ZnSrSe₂ (P4̄m2, #115), (111) slab by r2SCAN+rVV10 -> surface energy 0.19 J/m2
Ru₂Sr₃O₉ (P1̄, #2) by r2SCAN with independent particles and HSE06's gap -> spread of the onset of absorption between polarisations 0.03 eV, electronic permittivity by independent particles 5.37, limiting solar efficiency of a film 30 nm thick 9.3 %, absorption coefficient at 589 nm 11.00 per μm
Ga₁₆Rh₇Hf₆ (Fm3̄m, #225), (100) slab by r²SCAN -> surface energy 1.65 J/m2
Cu2MgIn2S5 (Cm) by r2SCAN+rVV10 -> volume 21.2 Å³/atom